First-principles data

ωB97X-D3(BJ) gives gaseous SnMe2(OMe)2⁺ (doublet, cation of: dimethoxodimethyltin) a θ(O–Sn–O) of 94 °.